Calculated properties

When InTe (I4/mcm) is measured, the density is 6.29 g/cm³ (298 K). We ran PBE+D3(BJ) on indium monotelluride in #12 and found that its density is 6.595 g/cm³, its mean distance to the nearest neighbour is 2.880 Å, its lattice constant a is 12.39 Å, its lattice constant b is 4.456 Å, its lattice constant c is 4.712 Å and its β of the conventional cell is 110.2 °.

We ran PBEsol on HfCr2N3 in I4/mmm and found that its density is 9.205 g/cm³, its mean distance to the nearest neighbour is 2.030 Å, its lattice constant a is 3.047 Å, its lattice constant c is 12.61 Å and its mean distance from the Cr site to its 6 nearest neighbours is 2.124 Å.

When Nb2SSeTe2 in #156 is calculated with rev-vdW-DF2, the density is 6.537 g/cm³, the mean distance to the nearest neighbour is 2.668 Å, the lattice constant a is 3.491 Å, the lattice constant c is 13.29 Å and the mean distance from the Nb site to its 6 nearest neighbours is 2.679 Å.

When ZrGe2SiO8 in #35 is calculated with LDA, the density is 5.659 g/cm³, the mean distance to the nearest neighbour is 1.837 Å, the lattice constant a is 6.201 Å, the lattice constant b is 6.358 Å, the lattice constant c is 5.844 Å and the mean distance from the Zr site to its 6 nearest neighbours is 2.037 Å.

We ran PBEsol on In4GaSb2As3 in #160 and found that its density is 5.603 g/cm³, its mean distance to the nearest neighbour is 2.631 Å, its lattice constant a is 4.373 Å, its lattice constant c is 53.55 Å and its mean distance from the Sb site to its 4 nearest neighbours is 2.736 Å.

When IrNi2GeSi2 in #6 is calculated with PBEsol, the density is 9.620 g/cm³, the mean distance to the nearest neighbour is 2.369 Å, the lattice constant a is 4.865 Å, the lattice constant b is 3.371 Å, the lattice constant c is 9.228 Å and the β of the conventional cell is 90.07 °.

When SrFe2ZrO6 in #123 is calculated with PBE, the density is 5.973 g/cm³, the mean distance to the nearest neighbour is 2.027 Å, the lattice constant a is 3.769 Å, the lattice constant c is 7.564 Å and the mean distance from the Zr site to its 12 nearest neighbours is 2.538 Å.

We ran PBE+D3(BJ) on MoSSe in P63mc and found that its density is 6.222 g/cm³, its mean distance to the nearest neighbour is 2.444 Å, its lattice constant a is 3.212 Å, its lattice constant c is 12.37 Å and its mean distance from the Mo site to its 6 nearest neighbours is 2.464 Å.

We ran PBEsol on Hf2Nb2VN5 in #139 and found that its density is 10.46 g/cm³, its mean distance to the nearest neighbour is 2.121 Å, its lattice constant a is 3.104 Å, its lattice constant c is 21.87 Å and its mean distance from the Nb site to its 6 nearest neighbours is 2.195 Å.

In the lab, GaSb (F-43m) shows a density of 5.614 g/cm³ (zincblende) and a = 6.094 Å (300 K). When zincblende gallium antimonide is calculated with PBE, the density is 5.300 g/cm³, the mean distance to the nearest neighbour is 2.691 Å, the lattice constant a is 6.214 Å and the mean distance from the Sb site to its 4 nearest neighbours is 2.691 Å.

Measurements on SO2 (phase not stated) find a density of 1.928 g/cm³ (82 K). We ran PBE on sulfur dioxide in #92 and found that its density is 1.473 g/cm³, its mean distance to the nearest neighbour is 1.454 Å, its lattice constant a is 6.159 Å and its mean distance from the S site to its 2 nearest neighbours is 1.454 Å.

In experiments on Fe (Im-3m), the density is 7.87 g/cm³ (α, bcc, 298 K) and a = 2.93 Å (δ (bcc), high-temperature phase, X-ray diffraction). When bcc Fe in Im-3m is calculated with PBEsol, the density is 8.530 g/cm³, the mean distance to the nearest neighbour is 2.417 Å, the lattice constant a is 2.791 Å and the mean distance from the Fe site to its 8 nearest neighbours is 2.417 Å.